Simulation summary

- monoclinic HgPb2ICl3 [Cm, no. 8]: PBEsol (remark: doubtful: the cell and its end members may not have kept one structure) mixing energy relative to HgPb2Cl4 and HgPb2I4 in the C2/m structure 2.957 meV per atom
- monoclinic HgPb2I2Cl2 [Cm, no. 8]: vdW-DF-cx (remark: doubtful: it includes the strain energy of another functional's geometry) mixing energy relative to HgPb2Cl4 and HgPb2I4 in the C2/m structure -5.940 meV per atom